When trigonal Ho2O2Te (P-3m1, No. 164) is calculated with DFT-PBEsol, the V/N is 18.5 Å3/atom.
When tetragonal RuCoPtAl3 (P4mm, No. 99) is calculated with vdW-DF2, the magnetization M is 0.05 Bohr magnetons per atom.